Simulation summary

We ran WC on Ag2LaSi2 [P4/mmm] and found that its formation enthalpy is -0.46 eV/atom.
When WRhAl [P3112] is calculated with SevenNet-l3i5 (machine-learned potential) (remark: without LO-TO splitting), the ω_max(Γ) is 315 cm^-1.
We ran DFT-LDA on CsTlTeSe4 [Cm] and found that its formation enthalpy is -0.39 eV/atom.
We ran AM05 on Sc2Si3Ge [R-3m] (on the lattice of Sc2Al3Ge) (remark: doubtful) and found that its density of electronic states g(E) within roughly 0.2 eV on either side of the Fermi level is 0.910 states/eV per atom.
When Sn2SiGe2 [R3m] is calculated with rev-vdW-DF2, the V/N is 27.7 Å³ per atom.
We ran optB88-vdW on Sr2CaSbBr2Cl [P4/mmm] and found that its V/N is 34.9 Å³ per atom.
When Zn3Al2S5Se [R3] is calculated with GGA-PBEsol, the elastic-constant Debye temperature T_D is 333.9 K.
We ran GAM on GeC [P42/mnm] (remark: without LO-TO splitting) and found that its ω_max(Γ) is 785 cm^-1.
We ran HSE on Sc5Al3N8 [R-3m] and found that its calculated minimum direct band gap is 2.741 eV and its directionally averaged hole effective mass (harmonic mean) is 0.446 mₑ.
When Ga2NP [P3m1] is calculated with CAM-B3LYP, the calculated minimum direct band gap is 2.450 eV.
When PdSnSb2 [Cmmm] is calculated with PET-MAD-S 1.6 (machine-learned potential) (remark: without LO-TO splitting), the ω_max(Γ) is 178 cm^-1.
When Na2InRhCl6 [R3] (on the lattice of Na2LiRhCl6) is calculated with r²SCAN+D3(BJ), the largest local spin magnetic moment μ_spin is 1.650 μ_B.
We ran r²SCAN+D3(BJ) on NaLi2BrI2 [I4/mmm] (at 3 GPa) and found that its calculated band gap is 5.31 eV.
We ran r²SCAN on BaLiIn3 [I-4m2] and found that its K_0 is 35 GPa.
When Ag2BrCl [Cmmm] is calculated with DFT-LDA (remark: doubtful: it includes the strain energy of another functional's geometry), the mixing energy relative to AgCl and AgBr in the P42/mnm structure is 0.215 meV atom⁻¹.
When In3AlN2SbP [Cm] is calculated with optB88-vdW (remark: doubtful: it includes the strain energy of another functional's geometry), the formation enthalpy is -0.04 eV/atom.
We ran PET-OMat-S (machine-learned potential) on Ag2CdHfS2Te2 [Fmm2] and found that its formation enthalpy is -0.53 eV/atom.
When Y2PdZnO6 [R-3] is calculated with r²SCAN, the elastic-constant Debye temperature T_D is 389.6 K.
When WPd3 [I4/mmm] (on the lattice of NbPd3) is calculated with r²SCAN, the density of electronic states g(E) within roughly 0.2 eV on either side of the Fermi level is 0.655 states/eV per atom and the ⟨v_F⟩ is 4.007 10⁵ m/s.
We ran GGA-PBEsol on Au2In2B [Immm] and found that its formation enthalpy is 0.30 eV/atom.
As measured, unstrained BeO (bromellite, P63mc) has a highest zone-centre phonon of 1097 cm⁻¹ (Raman). When wurtzite BeO [P63mc] (+1% biaxial strain in the (10-10) plane) is calculated with DFT-LDA (remark: without LO-TO splitting), the ω_max(Γ) is 884 cm^-1.
When Sb3Se2 [R-3m] is calculated with BEEF-vdW (remark: without LO-TO splitting), the ω_max(Γ) is 174 cm^-1.
When Te2Se [P63mc] (at 6 GPa) is calculated with rVV10, the V/N is 27.9 Å³ per atom.
We ran GGA-PBEsol on RbInS2 [R-3m] and found that its minimum optical phonon frequency ω_min at the Γ point (imaginary modes negative) is 70.07 cm^-1, its average electronic part of the relative permittivity is 5.704, its isotropically averaged refractive index n(λ → ∞) is 2.388 and its optical birefringence (extraordinary minus ordinary) is -0.294.